Calculated properties

Calculations on an Al atom (bonded to 3 H and N, and to O of the surface) of intact adsorbed AlH3(NMe3) on hydroxylated α-Al₂O₃(0001) (15.3 bridging OH/nm²) (θ = 0.73 nm⁻²) with HSE06 ΔSCF on r2SCAN+rVV10 geometries (remark: its lab check passed, but had no case like this) yield an Al 2p3/2 CLS relative to the substrate component of -0.08 eV. Calculations on a surface Al atom (bonded to 3 N, and to F of the adsorbate; 1.8 Å below the adsorbate-free surface's top heavy atom; one of 2 alike) beside intact adsorbed WF6 on AlN(0001) with 75% F coverage relative to the top-layer Al sites (θ = 1.00 nm⁻²) with PBEsol ΔSCF on r2SCAN+rVV10 geometries (remark: its lab check passed, but had no case like this; the slab has an unscreened polarization field; the slab's own field lowers the top's lines by roughly 0.55 eV against the substrate's; a bond of the surface opens) yield an Al 2p3/2 CLS relative to the substrate component of 0.46 eV.